Ti6VTe2 (No. 189) / r2SCAN meta-GGA / reflectance (450 nm): 52 % / reflectance (550 nm): 50 % / reflectance (633 nm): 55 % / reflectance (650 nm): 56 %